Crystal; System; Theory; Mean length of the O-Pt bonds to the surface [Å]; Mean Bader charge of a molecule's largest adsorbed fragment [e]; Change in the cell's dipole moment from the uninhibited surface (positive if its positive end points outward) [e Å]
clean Pt(111); inhibitor layer of acetic acid (bound by AcOH → C2H3O2* + ½ H2), 0.6 molecules per nm² in a 1.67 nm² surface cell; r2SCAN+rVV10; 2.07; -0.41; 0.47